Crystal	Case	Method	Remark	Entropy of activation at 298 K and 1 bar (singlet pathway, from separated reactants) [J/(mol K)]	ΔZPE‡ (singlet, relative to separated reactants) [kJ mol⁻¹]
the gas-phase reaction Ru(EtCp)2 + Si(NH2)4 → Ru(NHSi(NH2)3)(EtCp) + EtCpH	second reactant: a molecular model of an amino group; surface modeled: silicon nitride; EtCpH: 1-ethylcyclopentadiene	ωB97X-D3(BJ)	another of the model's groups binds in the highest saddle, which may lie too low	-189.3	-8.5